Crystal; Space group; Case; Theory; Defect formation enthalpy ΔHf [eV]
ScBiO2S; P-6m2; point defect Vac_Sc^{0}, pure-element reservoirs, 30-atom supercell; DFT (r2SCAN); 10.37